We ran RPA@PBEsol on MnFe2Al4 (space group R-3m) (remark: doubtful: it includes the strain energy of another functional's geometry) and found that its E_f is -0.23 eV atom⁻¹. We ran PBEsol on GaPd5 (space group Pmmn, no. 59) and found that its E_f is -0.33 eV atom⁻¹. When C2H8MgN2O4S2 (space group P21/c) is calculated with HSE06+BSE, the binding energy of the first direct exciton is 2.330 eV, the excitation energy of the lowest-lying bright excitonic state is 4.504 eV and the real part of the complex refractive index at 589 nm with excitonic effects is 1.729. When Ag7Ni (space group C2/m) is calculated with r²SCAN, the mass density is 10.30 g/cm^3, the avg. NN distance rNN is 2.756 angstrom, the a-axis length is 9.550 angstrom, the unit cell dimension b is 2.880 angstrom, the c is 9.764 angstrom and the angle β between the conventional lattice vectors a and c is 102.3 deg. When Ge2Pt7V (space group I4/mmm, no. 139) is calculated with PBEsol, the E_f is -0.43 eV atom⁻¹. When TiRu2Al5 (space group Pmmm) is calculated with HSE06 (remark: without LO-TO splitting), the highest optical phonon frequency at Γ is 415 cm^-1. When Ti4GaC2O (space group P-6m2) is calculated with HSE06, the lowest zone-center optical phonon frequency (negative if imaginary) is 106.5 cm^-1. We ran HSE06 on Mo3TaW2 (space group I4/mmm, no. 139) and found that its electronic density of states near the Fermi level (within about 0.4 eV) is 0.362 states/eV per atom. When C12H32N2Se9 (space group C2, no. 5) is calculated with HSE06+D3(BJ), the theoretical minimum direct band gap is 2.580 eV, the mh* (harmonic average over directions) is 3.446 m₀, the G_VRH is 2.68 GPa, the aggregate Young's modulus Y (VRH) is 7.26 GPa and the Poisson's ratio νH in the Hill approximation is 0.353. We ran MS-B86bl on TaW2 (space group Fd-3m, no. 227) and found that its electronic density of states near the Fermi level (within about 0.2 eV) is 0.899 states/eV per atom. When AlGa4InSb6 (space group Pmm2, no. 25) is calculated with PBEsol, the E_f is -0.10 eV atom⁻¹. When Cu2S2Se2SnZn (space group Fmm2, no. 42) is calculated with BEEF-vdW, the V/N is 22.7 Å3/atom. When cubic SrSnO3 (space group Pm-3m) (+1.5% biaxial strain in the (111) plane) is calculated with LDA (VWN), the effective mass of electrons is 0.18 m₀. When P (space group P2/m, no. 10) is calculated with vdW-DF-cx, the theoretical bandgap energy is 0.00 eV. As measured, P (black phosphorus, Cmce) has a band gap of 0.3 eV (direct). When ScIn3AlN5 (space group R3m) is calculated with optB86b-vdW, the V/N is 14.5 Å3/atom. When Ba2SnZn (space group Imm2, no. 44) is calculated with HSE06 (remark: doubtful), the electronic density of states near the Fermi level (within about 0.2 eV) is 0.684 states/eV per atom.